Simulation summary

Compound	Space group	System	Theory	Remark	Result
δ-Ni₂Si(100) slab in which one Si atom 3.1 Å below the Ni-terminated surface is replaced by Ga	-	lattice parameters b < a < c	RPBE on rescaled rev-vdW-DF2 geometries	the same calculation in rev-vdW-DF2 missed its lab check on pure metals	segregation energy (from the like site 3.5 Å deep, negative if this site is favored) 0.05 eV
W(110) with adsorbed COOH	-	-	r²SCAN+rVV10//rev-vdW-DF2	the same calculation in rev-vdW-DF2 missed its lab check	formation energy (against H2O(g), CH4(g) and H2(g)) 0.49 eV
two-atom system of uncharged Li and Ne in free space	-	lowest unrestricted SCF solution located	scalar-relativistic r²SCAN	-	net number of unpaired spins (1.2 Å apart) 1; net number of unpaired spins (1.3 Å apart) 1; net number of unpaired spins (1.4 Å apart) 1; net number of unpaired spins (1.5 Å apart) 1; net number of unpaired spins (1.6 Å apart) 1; net number of unpaired spins (1.8 Å apart) 1
aqueous cleavage of the Hf-O bond of Hf(OH)3-OAl(OH)2(H2O) (a cluster model of doped or mixed HfO2) by F⁻	-	1 M etchant, 3 more waters treated explicitly, bond from the metal to the incoming group forms first	r²SCAN-D4/SMD//B3LYP-D4	this method missed its lab check; the metal has fewer neighbors than in many solids, so may react far more easily than its film; the metal may hold too few waters; ωB97M-V's barriers on metals are below measured ones; forms with a further bridge, which can be much lower, were left out	Gibbs energy barrier at 25 °C (largest rise from the reactants or any minimum reached first) 49.2 kJ/mol; log10 of the Eyring rate per bond in s⁻¹ (25 °C, 1 mol/L of etchant) 4.2
perovskite BaTiO₃ with 2 Ga substituting for Ti and 1 O vacancy per 8 formula units	-	lowest-energy configuration found, relaxed to zero stress, space group P4mm	GGA-PBEsol	not checked against measurements	lowest zone-center optical phonon (39-atom cell, no LO-TO splitting) 57 cm-1; highest zone-center optical phonon (39-atom cell, no LO-TO splitting) 790 cm-1
BH* → B* + H* on Rh(211)	-	-	harmonic transition-state theory on r²SCAN+rVV10//rev-vdW-DF2	the same calculation in rev-vdW-DF2 missed its lab check on barriers; no saddle was found on the path; the slab's lower magnetic state isn't used	log10 of the backward rate constant in s⁻¹ (300 °C, per site at unit coverages) 10.2
Al₈Mo₃	C2/m, no. 12	randomly distributed Mo vacancies, concentration 22% on the molybdenum sublattice, 6.1 per 100 sites overall	GGA-PBEsol	-	density 4.51 g/cm³; volume change from the perfect crystal with as many sites (uncertain by 0.5 points or more) -0.8 %
rutile MgF₂	P4₂/mnm, no. 136	point defect Asᵢ	G₀W₀@r²SCAN + r²SCAN relaxation energies	a lower state may be missing; the host's gap may be too narrow; not converged with the cell's size; not checked against measurements	transition level above valence band (+1/0) 8.08 eV; transition level above valence band (0/-1) 8.83 eV; transition level above valence band (-1/-2) 9.96 eV